First-principles data

With CCSD(T)//ωB97X-D3(BJ), we obtain for the gas-phase dissociative electron attachment e⁻ + CrO2HEt → Cr(O)HEt + O⁻ (remark: not checked against measurements; some of this molecule's thresholds have a large triples correction) a thermochemical threshold at 0 K of 4.40 eV.
With PBEsol on HSE06 geometries, we obtain for a Mn-for-Si substitution (Mn_Si) in 4H-SiC (4H polytype, charge 0, spin 3/2, on the hexagonal site of Si, about C3v symmetry, nucleus: C with 4 Si at 1.87 to 1.89 Å, 4.76 Å from the atom with the most spin, mean of 3 alike) (remark: may be spin-contaminated) a carbon-13 contact hyperfine coupling of 2.25 MHz, a dipolar ¹³C hyperfine coupling constant T (A∥ = a_iso + 2T) of 0.37 MHz and a net unpaired spin inside the atomic Voronoi polyhedron of 0.008 electrons.